DFT results

| compound | symmetry | system | method | result |
|---|---|---|---|---|
| As$_2$Se$_3$ (arsenic triselenide) | #12 | Cl$_\text{Se}$, on the 4i site with 3 As neighbours at a mean 2.62 Å | r²SCAN+rVV10 | minimum Cl–As interatomic distance in charge state +1 2.72 angstrom; magnitude of the Cl displacement from its lattice site for defect charge +1 0.25 angstrom; minimum Cl–As interatomic distance in charge state -1 2.35 angstrom; magnitude of the Cl displacement from its lattice site for defect charge -1 0.49 angstrom |
| zinc-blende indium arsenide | #216 | Cl$_\text{i}$ | r²SCAN+rVV10 | minimum Cl–As interatomic distance in charge state +1 2.47 angstrom |